{"compound": "Ni (nickel)", "system": "B at an interstitial site, at the energy minimum of the migration path", "method": "DFT-PBEsol", "remark": "the same calculation in RPBE missed its lab check", "triply degenerate eigenvalue of the elastic dipole tensor (> 0 for dilatation of the crystal) [eV]": 11.7}
{"compound": "isolated neutral Cu–Ir atom pair", "system": "unrestricted formalism, lowest electronic state obtained", "method": "scalar-relativistic LDA", "remark": "unlike r2SCAN's", "number of excess majority-spin electrons at a distance of 1.6 Å": 0.00}
{"compound": "N-doped SiGe (F-43m, 3.7×10²⁰ cm⁻³, 1.56% of Si sites substituted)", "system": "neutral dopants arranged periodically in an ordered alloy, fixed undoped r2SCAN cell, without spin-orbit interaction", "method": "DFT (r2SCAN)", "remark": "not checked against measurements", "VBM energy of the doped crystal relative to the pristine VBM, after alignment at the host cores [eV]": -0.025, "fraction of spectral weight preserved at the valence band edge [%]": 96, "nitrogen character of the valence band edge [%]": 0.9, "ΔE_CBM (doped minus undoped, host cores aligned) [eV]": 0.028, "unfolded spectral weight of the conduction band minimum [%]": 84, "N character of the CBM [%]": 1.4}
{"compound": "4H-SiC", "space_group": "P63mc", "system": "As on Si's site next to interstitial H, 4H polytype, charge +1, spin 1/2, on the quasi-cubic site of Si, about Cs symmetry, nucleus: Si with 4 C at 1.87 to 1.89 Å, 3.04 Å from the atom with the most spin, mean of 2 alike", "method": "hybrid DFT (HSE06)", "remark": "this charge is never the stable one", "Voronoi atomic spin population ρ [electrons]": 0.019, "spin-up minus spin-down s occupation in the atom's PAW sphere [electrons]": 0.003, "p-orbital spin population in the atom's PAW sphere [electrons]": 0.005, "integrated d spin density inside the atomic PAW sphere [electrons]": 0.004}
{"compound": "Rh(CH2CHCH2)3 + O → Rh(CH2CHCH2)2 + CH2CHCH2O reaction with all species adsorbed on Rh(111)", "method": "r2SCAN+rVV10//rev-vdW-DF2", "remark": "the same calculation in rev-vdW-DF2 missed its lab check; a lower path, on which other bonds change too, may exist; only an estimate, as no saddle converged; the slab's lower magnetic state isn't used", "Ea relative to separately adsorbed reactants [eV]": 0.22}
{"compound": "(benzene)(1,3-cyclohexadiene)ruthenium adsorbed on bare α-MoO3(010)", "system": "undissociated, 0.77 molecules/nm²", "method": "rev-vdW-DF2//r2SCAN+rVV10", "remark": "not checked against measurements; the gap nearly closes, so it's sensitive to the cell and method", "adsorption energy, defined as E(adsorbate/surface) − E(surface) − E(free adsorbate) [eV]": -1.13}
{"compound": "Zn atom inserted into amorphous Ta2N", "system": "largest-void insertion with ionic relaxation, mean of the per-site values", "method": "PBEsol on r2SCAN geometries", "remark": "the same calculation in r2SCAN missed its lab check; a learned potential made the glass; the glass settled further at some sites; other atoms move most in some hops; single hops understate the barrier to diffusion", "lowest single-hop migration barrier [eV]": 2.18, "E_sol(TS) of the lowest-barrier hop, ref. bulk Zn [eV]": 2.09}
{"compound": "tetragonal (P42/nmc) HfO2 with Ce on 6.25% of the cation sites, the dopants occupying adjacent cation planes in turn, normal to the c axis of the polar phase", "system": "variable-cell relaxation to zero stress, Hf30Ce2O64 supercell", "method": "HSE06 on r2SCAN+rVV10 geometries", "remark": "not checked against measurements", "highest occupied level relative to that of the polar Pca2_1 phase, aligned at the anions [eV]": -0.19, "conduction band minimum relative to that of the polar Pca21 phase (aligned at the anions) [eV]": -0.04}
{"compound": "amorphous ternary oxide containing gallium and zinc in a mole ratio of 2 to 1", "system": "Zn atom (bonded to 4 O; 2.66 Å from the defect) at interstitial H (charge -1; as a hydroxyl; nearest metals Zn at 2.6 Å, Zn at 2.6 Å, Zn at 2.6 Å, Zn at 2.7 Å and Zn at 2.7 Å)", "method": "LAK on r2SCAN geometries", "remark": "such values missed their lab check; a learned potential made the glass; metals trap two of the electrons, and in HSE06 such forms are almost never as stable as charge +1; includes a lasting rearrangement of the glass", "C_Q (e²qQ/h) of ⁶⁷Zn [MHz]": 16.6}
{"compound": "adsorbed Rh atoms on the Si-terminated RhSi(011) facet, MnP prototype, axis order b < a < c", "system": "supercell area of 1.58 nm²", "method": "RPBE//rev-vdW-DF2", "remark": "not checked against measurements", "adlayer formation energy per adsorbate at 0.6/nm², with bulk Rh as the reference state [eV]": 0.53}
{"compound": "individual W ad-atom on W(110) whose topmost layer has one in four atoms replaced by In", "method": "transition-state theory on r2SCAN+rVV10", "remark": "not checked against measurements; the adatom is metastable, as it's lower once it enters or rearranges the surface; the added element's arrangement is assumed; the prefactor is assumed, and may be tenfold off", "rate per path of the adatom exchange mechanism with a surface-layer atom at 25 °C [s⁻¹]": 9.6e-32, "rate per path of the adatom exchange mechanism with a surface-layer atom at 100 °C [s⁻¹]": 6.1e-23, "rate per path of the adatom exchange mechanism with a surface-layer atom at 250 °C [s⁻¹]": 6.6e-13, "rate per path of the adatom exchange mechanism with a surface-layer atom at 400 °C [s⁻¹]": 2.4e-07}
{"compound": "a-InGaZnO4 (cooling rate 3 K/ps)", "system": "O atom (bonded to 2 In and 2 Zn; to 1 In and 2 Zn without the defect; 3.79 Å from the defect) at an O vacancy holding one H (charge +1; as H on metal; the missing O was bonded to 2 Ga and 1 Zn; nearest metals Ga at 1.7 Å, Zn at 1.8 Å, Ga at 2.1 Å, Zn at 3.6 Å and In at 3.6 Å)", "method": "DFT (r2SCAN)", "remark": "not checked against measurements; a learned potential made the glass; includes a lasting rearrangement of the glass; without the cell's charged background, about 0.2 eV higher per unit of positive charge; with the core hole its sign may differ", "initial-state O 1s binding energy relative to the average for oxygen in the defect-free film [eV]": -0.16, "O 1s binding energy shift in the initial-state approximation, relative to the same atom without the defect [eV]": 0.19}
{"compound": "Sb-substituted wurtzite GaN (25% cation-site substitution)", "system": "no applied stress, one SQS realization with cell contents Ga36Sb12N48, uniformly poled (one domain)", "method": "DFT-PBEsol", "remark": "not checked against measurements; the gap is narrow, which makes responses unsure", "elastic stiffness C11 [GPa]": 218, "elastic stiffness C12 [GPa]": 103, "elastic stiffness C13 [GPa]": 99, "elastic stiffness C33 [GPa]": 260, "elastic stiffness C44 [GPa]": 67}
{"compound": "free-standing Hf0.5Zr0.5O2 slab (parent phase: tetragonal P42/nmc, orientation: (001), cation layers: 6)", "system": "indexed on a 3.6 × 3.6 × 5.2 Å cell, Hf and Zr in alternate planes, at +3% biaxial strain, bare, held to its symmetry", "method": "one-shot HSE06 on r2SCAN+rVV10 orbitals and geometries", "remark": "not checked against measurements; keeps its phase only while its symmetry is held; the k-mesh can miss a band edge", "electron affinity measured from the bulk EC to the mean of the two surface vacuum levels [eV]": 3.11}
{"compound": "second transition state in the aqueous cleavage of the Si-N bond of Si(OH)2-NH in the ring Si(OH)2NH(SiH2NH)3 (a cluster model of silicon nitride) by HF with H3O⁺", "system": "3 further explicit waters, etchant at 1 mol/L, its parts already together, associative path; at this point: Si-N breaks", "method": "B3LYP-D4/C-PCM", "r(Si–N_leaving) [angstrom]": 2.404, "modulus of the imaginary frequency ωi [cm^-1]": 188}
{"compound": "a-Al2O3 (7.2 F/nm²)", "system": "surface Al atom (bonded to 4 O and F, and to F of the adsorbate; 1.8 Å below the adsorbate-free surface's top heavy atom) beside intact adsorbed NF3, adsorbate coverage of 0.90 per nm²", "method": "HSE06 ΔSCF on r2SCAN+rVV10 geometries", "remark": "its lab check passed, but had no case like this; one small patch, and a learned potential made the glass; the surface is metastable, as it has a lower form; partly dissociated, with a bond stretched by over 18%; at best metastable, as a reacted form is lower", "Al 2p3/2 relative binding energy (substrate line set to zero) [eV]": 0.89}
{"compound": "Ir(acac)(CO) adsorbed on Al/Ir-terminated IrAl(110)", "system": "acac: acetylacetonate", "method": "rev-vdW-DF2", "q_Bader(ads) [e]": -1.62, "ΔΦ (after minus before adsorption) at one adsorbate per 1.79 nm² [eV]": -0.45, "highest harmonic vibrational frequency of the adsorbate [cm^-1]": 3049}
{"compound": "Ti on W's site beside O on Se's site in free-standing monolayer 2H-WSe2", "method": "r2SCAN+rVV10", "remark": "not checked against measurements", "complex binding energy for neutral pair from neutral constituents (positive = bound) [eV]": 0.34}
{"compound": "[Sb(OH)3](aq) + H4SiO4 ⇌ [Sb(H3SiO4)(OH)2(H2O)](aq)", "system": "ligand, in any protonation state: silicate", "method": "PBE0-D3(BJ)/SMD//B3LYP-D4 with 12 explicit outer waters", "remark": "not checked against measurements, and ωB97M-V/SMD's mean absolute error on binding constants is 1.8 log units", "common logarithm of the reaction equilibrium constant at 25 °C": -2.1}
{"compound": "ligand-exchange pathway from SnCl4 + SiH2Cl2 to SnHCl3 + SiHCl3 in the gas phase", "method": "transition-state theory with Eckart tunneling on ωB97M-V//ωB97X-D3(BJ)", "remark": "not checked against measurements", "base-10 logarithm of the limiting high-pressure rate constant k∞ in cm³ molecule⁻¹ s⁻¹ at 100 °C": -33.6, "base-10 logarithm of the limiting high-pressure rate constant k∞ in cm³ molecule⁻¹ s⁻¹ at 200 °C": -29.7, "base-10 logarithm of the limiting high-pressure rate constant k∞ in cm³ molecule⁻¹ s⁻¹ at 300 °C": -27.1, "base-10 logarithm of the limiting high-pressure rate constant k∞ in cm³ molecule⁻¹ s⁻¹ at 400 °C": -25.3}
{"compound": "monoclinic hafnium oxide", "space_group": "No. 14", "system": "F at an interstitial site neighboring H at an interstitial site, charge +1, C1 symmetry, local vibrational mode: the 3rd highest of 3, a bend or wag of H across its bond to O", "method": "DFT (r2SCAN)", "remark": "may lie within the host's longitudinal optical band", "change in harmonic vibrational frequency on ¹⁸O labelling of one ¹⁶O lying 0.97 Å from the H of the defect [cm^-1]": -2.4}
{"compound": "atomic O adsorbed on Ni/Si-terminated NiSi(010) (axes b < a < c)", "method": "optB88-vdW//rev-vdW-DF2", "remark": "the same calculation in rev-vdW-DF2 missed its lab check", "formation energy with H2O(g) and H2(g) as reference states [eV]": -1.36}
{"compound": "amorphous Si3N4 film surface with NH2 and NH site densities of 4.3 and 4.3 nm⁻², respectively", "system": "reaction C6H5S* + H* → PhSH at a full inhibitor layer of benzenethiol (bound by PhSH + NH2* → C6H5S* + NH3; 3.4 per nm²), surface cell area 1.16 nm²", "method": "optB88-vdW//r2SCAN+rVV10", "remark": "r2SCAN+rVV10 missed its lab check on layers' densities and losses; its edge-sharing tetrahedra may be unusually reactive; one patch of a glass that a learned potential made; the slab has a lower form", "E_rxn, adsorbed final state [eV]": 2.79, "overall reaction energy to the desorbed, non-interacting products [eV]": 3.80, "E_des of the gaseous product [eV]": 1.01}
{"compound": "the gas-phase reaction BMe2(SiMe3) → BMe2 + SiMe3", "method": "a collision-limit estimate on ωB97M(2)//PBE0-D3(BJ)", "remark": "not checked against measurements", "log₁₀ of the upper-bound high-pressure-limit rate coefficient in s⁻¹ at 200 °C": -20.4, "log₁₀ of the upper-bound high-pressure-limit rate coefficient in s⁻¹ at 300 °C": -13.6, "log₁₀ of the upper-bound high-pressure-limit rate coefficient in s⁻¹ at 400 °C": -8.8}